Calculated properties

bare (-111) surface of monoclinic ZrO<sub>2</sub>, surface Zr atom (bonded to 6 O, and to F of the adsorbate; 1.2 Å below the adsorbate-free surface's top heavy atom) beside reacted F2 (split into 2 × F (on Zr)), coverage 0.75 × 10¹⁴ cm⁻²
functional: PBEsol ΔSCF on r²SCAN+rVV10 geometries
remark: its lab check passed, but had no case like this; other products may be lower; less sure for a transition metal in a compound
Zr 3d5/2 CLS relative to the substrate component: 0.36 eV